Crystal & Case & Theory & Remark & ion-clamped dielectric constant in the a direction & ε_∞ (E ∥ b) & High-frequency dielectric constant along c \\
\hline
KTaO3 in its perovskite form & (110) film at +2% biaxial strain, space group Cmm2, pseudocubic axes a ≤ b & PBEsol on r2SCAN+rVV10 geometries & this method missed its lab check & 5.39 & 5.39 & 5.02 \\
anatase-phase TiO2 in which carbon replaces 1 of the titanium atoms in 16 formula units & stress-free, space group P1, the ideal anatase cell's axes a ≤ b & DFT-LDA & the same calculation in PBEsol on the r2SCAN+rVV10 structure missed its lab check & 6.57 & 6.25 & 5.92 \\
perovskite BaTiO3 with 1 Ti replaced by Nb and 1 O by N in a supercell of 8 formula units & most stable configuration found, fully relaxed, monoclinic Cm, pseudocubic a ≤ b ≤ c & PBEsol on r2SCAN+rVV10 geometries & this method missed its lab check & 6.02 & 6.02 & 5.90 \\
8-formula-unit perovskite SrZrO3 cell containing 2 Y in place of Zr and 1 vacant O site & lowest-energy configuration found, zero stress, space group Pm, pseudocubic axes with a ≤ b ≤ c & GGA-PBEsol & the same calculation in PBEsol on the r2SCAN+rVV10 structure missed its lab check & 4.51 & 4.47 & 4.46 \\
rutile-structured TiO2 with Ti-site co-substitution of 2 Mg and 4 Sb per 12-f.u. supercell & lowest arrangement found, stress-free, space group Pmmn, the ideal rutile cell's axes a ≤ b & DFT-LDA & the same calculation in PBEsol on the r2SCAN+rVV10 structure missed its lab check & 5.22 & 5.22 & 5.72 \\
perovskite (BaTiO3)_8 cell with 1 H inserted interstitially and Ga occupying 1 of the Ti positions & lowest-energy config. found, stress = 0, SG P1, pseudocubic a ≤ b ≤ c & DFT-LDA & the same calculation in PBEsol on the r2SCAN+rVV10 structure missed its lab check & 6.09 & 5.94 & 5.76 \\
(110)-oriented BaTiO3/BaSnO3 perovskite superlattice & 1/1 cation-layer repeat, stress σ = 0, SG P4mm, axes a_pc ≤ b_pc & GGA-PBEsol & the same calculation in PBEsol on the r2SCAN+rVV10 structure missed its lab check & 5.23 & 5.23 & 4.99 \\
(001)-oriented BaTiO3/CaTiO3 perovskite superlattice & 1 and 1 cation planes in turn, stress-free, space group Pmm2, pseudocubic axes a ≤ b & GGA-PBEsol & the same calculation in PBEsol on the r2SCAN+rVV10 structure missed its lab check; its symmetry isn't settled & 6.03 & 5.33 & 6.01 \\